First-principles data

bare W(110), reaction Si2Cl6 → Si(SiCl3)Cl2* + Cl* at a full inhibitor layer of butanethiol (bound by BuSH → C4H9* + S* + ½ H2; 2.7 per nm²), 1.48 nm² cell / optB88-vdW//r²SCAN+rVV10 (remark: not checked against measurements; from a constrained structure, not a true saddle; the true top may be higher) / transition-state energy (relative to the separated reactants): -0.40 eV / activation barrier (from the adsorbed state): 0.46 eV / shift of the transition-state energy by the inhibitor (inhibited less uninhibited surface, each at its best site): 0.17 eV
amorphous silicon oxycarbide with 9% C and no H (modelled as Si42C10O64), reaction Si-O + H2 → Si-H + H-O of one molecule with one Si-O bond, at one 1.61 Å bond picked as typical, with the attacked Si bonded to 4 O, and the leaving O to 2 Si at an angle of 121° to the bond / PBE0-D3(BJ) on r²SCAN+rVV10 geometries (remark: barely checked against measurements; the glass is a bond-switching model; probably about 0.2 eV too low, to judge by coupled cluster on molecules; the attacked bond doesn't fully break) / transition-state energy (relative to the free gas and the empty glass): 2.14 eV / activation barrier (from the molecule's lowest state beside the bond): 2.30 eV
hydrogenated amorphous silicon carbonitride (SiCN:H) with 39% H (modelled as Si36N22C28H54), reaction Si-CH3 + HBr → Si-Br + CH4 of one molecule with one Si-CH3 bond, mean over 3 typical bonds / PBE0-D3(BJ) on r²SCAN+rVV10 geometries (remark: barely checked against measurements; the glass is a bond-switching model; probably about 0.2 eV too low, to judge by coupled cluster on molecules; at some sites a higher saddle may lie on the way) / transition-state energy (relative to the free gas and the empty glass): 1.00 eV / activation barrier (from the molecule's lowest state beside the bond): 1.26 eV
methylated a-SiO2 (SiOCH model) with 2.8 Si-CH3 and 1.4 OH per nm², reaction O-[C3H9Si]* + Ru(acac)2(CO)2 → O-Ru(acac)(CO)2* + [C3H9Si]acac (Ru(acac)2(CO)2 = bis(acetylacetonato)dicarbonylruthenium) at a full inhibitor layer of (dimethylamino)trimethylsilane (bound by SiMe3(NMe2) + H* → SiC3H9* + C2H7N; 0.7 per nm²), 1.45 nm² surface unit cell / rev-vdW-DF2//r²SCAN+rVV10 (remark: not checked against measurements; one patch of a glass that a learned potential made; the slab may have a lower form) / transition-state energy (relative to the separated reactants): 2.58 eV / activation barrier (from the adsorbed state): 3.49 eV / reaction energy (from the separated reactants to the adsorbed products): 1.97 eV / reaction energy (from the separated reactants to the separated products): 1.88 eV
amorphous-phase Si3N4, reaction Si-N + H2 → Si-H + H-N of one molecule with one Si-N bond, one typical bond, r = 1.75 Å, θ(Si–N–Si) = 113°/123° to it, nearest neighbors of attacked Si: 4 N, of leaving N: 3 Si / PBE0-D3(BJ) on r²SCAN+rVV10 geometries (remark: barely checked against measurements; a learned potential made the glass; probably about 0.2 eV too low, to judge by coupled cluster on molecules; the attacked bond doesn't fully break) / transition-state energy (relative to the free gas and the empty glass): 2.25 eV / activation barrier (from the molecule's lowest state beside the bond): 1.46 eV
pristine Ru(0001), reaction [C4H9S]* + Ru(EtCp)2 → EtCp* + [C4H9S]Ru(EtCp) (Ru(EtCp)2 = bis(ethylcyclopentadienyl)ruthenium) at a full inhibitor layer of butanethiol (bound by BuSH → C4H9S* + ½ H2; 5.7 per nm²), 1.57 nm² surface unit cell / rev-vdW-DF2//r²SCAN+rVV10 (remark: not checked against measurements; from a constrained structure, not a true saddle) / transition-state energy (relative to the separated reactants): 8.35 eV / activation barrier (from the adsorbed state): 8.84 eV
clean Si(001)-(2×1) with rebonded SB steps, reaction AsH2C(CH3)3(g) → AsHC(CH3)3* + H* (dissociative adsorption) at the two atoms of the upper terrace's last dimer (bare Si and bare Si), surface cell area 4.73 nm² / HSE06-D3(BJ)//r²SCAN+rVV10 (remark: r2SCAN+rVV10 missed its lab check on barriers; a bare dimer is flat rather than buckled in some state; the steps were kept buckled, though a level form with spins is lower in some methods) / transition-state energy (relative to the separated reactants): -0.99 eV
a-SiC:H with 42 at.% H (modeled as Si40C44H60), reaction Si-Si + NH3 → Si-NH2 + H-Si of one molecule with one Si-Si bond, arithmetic mean across 3 typical bonds / rev-vdW-DF2 on r²SCAN+rVV10 geometries (remark: barely checked against measurements; the glass is a bond-switching model; probably about 0.2 eV too low, to judge by coupled cluster on molecules; many such bonds gave no path; at some sites the attacked bond doesn't fully break) / transition-state energy (relative to the free gas and the empty glass): 2.84 eV / activation barrier (from the molecule's lowest state beside the bond): 2.48 eV
bare Cu(111), reaction Ru(EtCp)2 → C14H17Ru* + H* (by C-H scission; Ru(EtCp)2 = bis(ethylcyclopentadienyl)ruthenium) at a full inhibitor layer of acetylacetone (enol) (bound by Hacac → C5H7O2* + ½ H2; 2.7 per nm²), less one molecule per cell,, 1.48 nm² cell / r²SCAN+rVV10 (remark: not checked against measurements; the inhibitors move aside, over an unknown barrier) / transition-state energy (relative to the separated reactants): 0.82 eV / activation barrier (from the adsorbed state): 1.86 eV / shift of the transition-state energy by the inhibitor (inhibited less uninhibited surface, each at its best site): 0.87 eV / reaction energy (from the separated reactants to the adsorbed products): 0.32 eV
amorphous Al2O3 surface bearing 7.2 OH groups per nm², reaction Ru(tmm)(CO)3 → Ru(tmm)(CO)2* + CO (Ru(tmm)(CO)3 = tricarbonyl(trimethylenemethane)ruthenium) at a full inhibitor layer of acetylacetone (enol) (bound by Hacac + OH* → C5H7O2* + H2O; 3.6 per nm²), less one molecule per cell,, 1.11 nm² surface unit cell / optB88-vdW//r²SCAN+rVV10 (remark: not checked against measurements; an unconfirmed saddle; one patch of a glass that a learned potential made; the slab has a lower form) / transition-state energy (relative to the separated reactants): 1.46 eV / activation barrier (from the adsorbed state): 2.07 eV / shift of the transition-state energy by the inhibitor (inhibited less uninhibited surface, each at its best site): 0.90 eV
amorphous TiO2 surface bearing 4.1 OH groups per nm², reaction [C5H7O2]* + MoCl5 → Cl* + [C5H7O2]MoCl4* at a full inhibitor layer of acetylacetone (enol) (bound by Hacac + OH* → C5H7O2* + H2O; 2.0 per nm²), 1.46 nm² surface unit cell / rev-vdW-DF2//r²SCAN+rVV10 (remark: not checked against measurements; from a constrained structure, not a true saddle; one patch of a glass that a learned potential made; the constraint may raise the top) / transition-state energy (relative to the separated reactants): -0.43 eV / activation barrier (from the adsorbed state): 0.31 eV
hydroxylated monoclinic ZrO2 (-111) surface with a bridging OH density of 4.5 nm⁻², reaction HfCp2Me2 → Hf(C5H5)2Me* + Me* (HfCp2Me2 = bis(cyclopentadienyl)dimethylhafnium), 1.33 nm² surface unit cell / ωB97M-V//r²SCAN+rVV10 (remark: r2SCAN+rVV10 missed its lab check on barriers; a lower path may exist) / transition-state energy (relative to the separated reactants): -0.57 eV